When Sr15Co2Sc2Ti6O35 [P-1] is calculated with HSE06, the calculated bandgap energy is 1.73 eV.
When ZnTaNbO6 [P2_12_12] is calculated with HSE06, the calculated bandgap energy is 5.08 eV.
When SrLuCuS3 [Cmcm] is calculated with DD-r2SCANH with spin-orbit coupling, the calculated bandgap energy is 2.61 eV.
We ran HSE06 on C2SF6 [P2_1/m] and found that its calculated bandgap energy is 6.47 eV.